aluminium nitride (AlN), Ge on the Al site complexed with an Al-site vacancy (Ge_Al–V_Al), charge +1, spin 3/2, about Cs symmetry, nucleus: N with 3 Al at 1.88 Å, 3.48 Å from the atom with the most spin; r2SCAN on HSE06 geometries (remark: in a test radical the isotropic part was over 25% off the all-electron value); isotropic part of the nitrogen-14 hyperfine tensor 16.0 MHz; ¹⁴N anisotropic hyperfine constant b (A∥ = a + 2b) 11.9 MHz